NbZnNO (P4/nmm)
functional: LDA
volume: 10.4 Å³/atom

Zn2HgCdS4 (#42)
functional: Stillinger-Weber (force field)
energy relative to the I-4 order: 5.792 meV/atom

Ti2K2O5 (#12)
functional: TPSS
volume: 16.1 Å³/atom

Mo13Nb3 (#38)
functional: r²SCAN
volume: 16.0 Å³/atom

CrGeO3 (#51), AFM, alternating (100) planes
functional: r²SCAN+rVV10
volume: 12.2 Å³/atom

CBrN (#59), P = 1.5 GPa
functional: PET-OMat-S+D3(BJ) (machine-learned potential)
volume: 19.4 Å³/atom

Rb2Sc2Sb2S (I4/mmm)
functional: r²SCAN
volume: 32.4 Å³/atom

ZnNi3 (#139)
functional: LDA
net magnetic moment: 0.22 μB/atom

YNaK2Cl6 (#148), +3% (0001) biaxial strain
functional: HSE06
onset of strong absorption (10 per μm): 6.869 eV
reflectance at 589 nm: 5.454 %
refractive index at 589 nm: 1.609
extinction coefficient at 589 nm: 0.000
refractive index at 193 nm: 2.009
extinction coefficient at 193 nm: 0.001

AlZn2Cu5 (#139)
functional: r²SCAN
bulk modulus: 142 GPa

Sn4SiCGe4 (#1), P = 2 GPa
functional: GAM
calculated smallest direct gap: 0.180 eV

NaHCl2 (#58), under uniaxial strain of +4.5% in the [010] direction
functional: HSE06
mean electron effective mass: 0.43 m_e

HfTiSn2S8 (P3m1)
functional: HSE12
calculated band gap: 1.65 eV

Zr6TiY (#187)
functional: r²SCAN
density: 6.025 g/cm³
mean distance to the nearest neighbour: 3.170 Å
lattice constant a: 6.519 Å
lattice constant c: 5.123 Å
mean distance from the Y site to its 12 nearest neighbours: 3.233 Å

Ga2In2GeO8 (#12), (001) plane strained biaxially by -3%, remaining dimensions unchanged
functional: MACE-MPA-0 (machine-learned potential)
energy relative to the unstrained cell: 24.48 meV/atom
mean in-plane stress, positive in tension: -10.53 GPa

In2Lu6O (#225)
functional: PBEsol
volume: 22.4 Å³/atom

MoV2CrO6 (#146), -1.6% (0001) biaxial strain
functional: PBEsol
density of states within about 0.2 eV of the Fermi level: 0.574 states/eV per atom
spin polarisation near the Fermi level: -10.62 %
largest spin moment on one atom: 1.954 μB
energy relative to the unstrained cell: 4.397 meV/atom
mean in-plane stress, positive in tension: -4.573 GPa

Pd4W (#87)
functional: r²SCAN
density: 13.61 g/cm³
mean distance to the nearest neighbour: 2.718 Å
lattice constant a: 6.224 Å
lattice constant c: 3.839 Å
mean distance from the Pd site to its 12 nearest neighbours: 2.764 Å

Nb2PtS6 (#12), P = 3 GPa
functional: r²SCAN+D3(BJ)
volume: 18.1 Å³/atom

Ni3Ir8 (#12), P = 5 GPa
functional: WC
density of states within about 0.4 eV of the Fermi level: 1.173 states/eV per atom

AlNa2F5 (#71)
functional: PBEsol
mean electron effective mass: 0.57 m_e

CuCo2Ru2 (#107)
functional: PBEsol
elastic constant C13: 198.0 GPa
elastic constant C33: 345.4 GPa
elastic constant C44: 171.9 GPa
largest spin moment on one atom: 0.545 μB
Poisson's ratio (Hill average): 0.276
longitudinal speed of sound in a polycrystal: 6.277 km/s

GaInCr8 (#83), +1.5% [110]/[001] shear strain
functional: PBEsol
mean distance to the nearest neighbour: 2.432 Å
shortest distance from In to its first shell of neighbours: 2.662 Å
longest distance from In to its first shell of neighbours: 2.931 Å

CoFeSr6C8 (#2)
functional: PET-OMat-S (machine-learned potential)
volume: 18.3 Å³/atom

TaTiPt2 (P4/mmm)
functional: LDA (VWN)
density of states within about 0.2 eV of the Fermi level: 1.105 states/eV per atom
mean Fermi velocity: 4.314 10⁵ m/s

GaInPAs (Pmm2), at 2 GPa
functional: r²SCAN
calculated band gap: 0.88 eV

C18H10Te2 (#14)
functional: HSE06+D3(BJ)
calculated smallest direct gap: 2.765 eV
hole mass (harmonic mean over directions): 2.223 m_e
shear modulus (Hill average): 4.60 GPa
Young's modulus (Hill average): 12.17 GPa
Poisson's ratio (Hill average): 0.323

C6H18Si2Po (#15)
functional: HSE06+D3
calculated smallest direct gap: 4.492 eV

InB7P6As2 (#156), +1.6% (0001) biaxial strain
functional: r²SCAN+D3(BJ)
volume: 14.0 Å³/atom

MgSiO3 (#14)
functional: EV93
mean electron effective mass: 0.46 m_e

Au2MgSiSe4 (#121)
functional: rev-vdW-DF2
volume: 25.1 Å³/atom

Zn4O3Se (#121)
functional: HSE06
volume: 14.2 Å³/atom